Simulation summary

PtSSe-on-GaS heterobilayer in the AbbA CbA stacking, PtSSe planes S-Pt-Se bottom to top, stacking listed bottom to top, anions in uppercase, layers strained to a common in-plane lattice constant
functional: r2SCAN+rVV10
remark: not checked against measurements
valence band maximum relative to the vacuum above (at 0.23 of the way from Γ to K): -5.473 eV
share of the valence band maximum on layer 1 from the bottom: 43 %
share of the valence band maximum on layer 2 from the bottom: 57 %
conduction band minimum relative to the vacuum above (at 0.77 of the way from Γ to K): -4.112 eV
share of the conduction band minimum on layer 1 from the bottom: 2 %
share of the conduction band minimum on layer 2 from the bottom: 98 %

one He atom on free-standing monolayer 1H-MoSe2 with O in place of one Se of the upper face
functional: r2SCAN+rVV10
zero-point correction to the energy relative to the free gas (at the transition state for passing through): 0.089 eV

rutile GeO2 (P42/mnm), Al on Ge's site next to Ga on Ge's site, charge -1, spin 1/2, about Cs symmetry, nucleus: Al with 6 O at 1.84 to 1.98 Å, part of the defect, 1.98 Å from the atom with the most spin
functional: HSE06
remark: the isotropic part lacks core polarization
isotropic ²⁷Al hyperfine coupling a: -13.8 MHz
axial ²⁷Al hyperfine coupling b (A∥ = a + 2b): 1.01 MHz

Cl elimination from adsorbed SiH₂Cl₂ to adsorbed SiH₂Cl on Si-terminated PtSi(011) (lattice axes b < a < c) carrying 17.7 Pt/nm², A = 1.58 nm²
functional: r2SCAN+rVV10//rev-vdW-DF2
remark: the same calculation in rev-vdW-DF2 missed its lab check on clean surfaces' barriers; an adsorbed state may be short-lived; the path may rise further; only an estimate, as no saddle converged; further bonds break past the saddle
reverse activation barrier from the separately adsorbed products: 0.98 eV

the transition state of the gas-phase ligand exchange RhF6 + Zn(C2H5)2 → Rh(C2H5)F5 + Zn(C2H5)F, quartet path, step 1 of 2
functional: ωB97X-D3(BJ)
net spin population on the first reactant's atoms: 1.09

HfSiO4 (I41/amd), Mn on Hf's site, net spin 4 μB at charge +1 and 3 μB at charge 0
functional: r2SCAN
remark: the spin is unsure
mass-weighted displacement ΔQ between the charge states (+1/0): 1.69 amu^½ Å
largest displacement of an atom between the charge states (+1/0): 0.07 Å

2L AlTe with parallel GaSe-type layers, sliding AbbA BccB → AbbA CaaC, stacking order: bottom → top, anions: uppercase
functional: rev-vdW-DF2
remark: not checked against measurements; sensitive to the choice of valence shells
interlayer binding energy: 15.66 meV/Å²
sliding barrier: 18.56 meV per unit cell
sliding barrier per area: 1.283 meV/Å²
peak interlayer shear stress: 275 MPa

the aqueous cleavage of the Si-O bond of Si(OSiH3)2(CH3)-OSiH3 (a cluster model of a low-k organosilicate) by water (helped by acetic acid), 3 further explicit waters, etchant at 1 mol/L, an alternative to the lowest path found, associative path
functional: r2SCAN-D4/SMD//B3LYP-D4
remark: this method missed its lab check
Gibbs energy barrier at 25 °C (largest rise from the reactants or any minimum reached first): 91.7 kJ/mol

V_O defect in the interface region of Al₂SiO₅ on GaN(0001), 3.7 Å into amorphous Al₂SiO₅ from interface 2 (N face, (000-1), of GaN against Al₂SiO₅), site bonded to 1 Al + 1 Si
functional: HSE06
remark: one site in one model; a metastable level; includes a wider rearrangement of the stack; not converged with the cell's size; this method missed its lab check
transition level above valence band of GaN (+1/0): 2.73 eV
transition level below conduction band of GaN (+1/0): 0.48 eV
transition level above valence band of amorphous Al2SiO5 (+1/0): 3.63 eV
transition level below conduction band of amorphous Al2SiO5 (+1/0): 2.09 eV

ferroelectric orthorhombic HfO₂, point defect W_Hf, charge -1, spin 3/2, about C1 symmetry, nucleus: Hf with 7 O at 2.05 to 2.27 Å, 3.4 Å from the atom with the most spin
functional: DD-PBE0 on HSE06 geometries
remark: the electron may be partly the host's own
net spin on the atom (in its Voronoi cell): 0.011 electrons

wurtzite GaN (P63mc), Be on Ga's site next to P on N's site, charge +1, C1 symmetry
functional: r2SCAN
mean distance from Be to 3 N neighbours (for the defect's Be): 1.693 Å
net spin moment: 0 μB

Ti₂N (P4₂/mnm, no. 136), vacancy-mediated La diffusion, on the Ti sublattice, in a pair with one Ti vacancy
functional: r2SCAN
remark: not checked against measurements; the host rearranges differently round the pair and the lone vacancy
solute-vacancy binding energy (positive if they attract): 1.88 eV